Simulation summary

| compound | symmetry | system | functional | remark | ΔH$_{f}$ [eV atom⁻¹] |
|---|---|---|---|---|---|
| intermetallic Hf$_{5}$In$_{11}$ | P4mm | - | mBEEF | doubtful: it includes the strain energy of another functional's geometry | -0.20 |
| intermetallic Sc$_{4}$Pd$_{3}$Au | Pm | - | MACE-MPA-0 (machine-learned potential) | - | -0.85 |
| intermetallic EuAg$_{2}$Ga$_{2}$ | I4/mmm | - | BEEF-vdW | - | -0.31 |
| CdGaSbTe | R3m | - | optB88-vdW | - | -0.24 |
| Tl$_{2}$O$_{6}$BrCl | R3m | - | BLYP | - | -0.17 |
| intermetallic MnFe$_{3}$Co$_{3}$Ni | P4mm | - | r2SCAN | doubtful: it includes the strain energy of another functional's geometry | -0.20 |
| Cu2SiTe3 | Cm | Cm order | PET-MAD-S 1.6 (machine-learned potential) | - | -0.05 |
| Al$_{3}$In$_{3}$P$_{2}$N$_{3}$Sb | Pmm2 | - | PBEsol | - | -0.23 |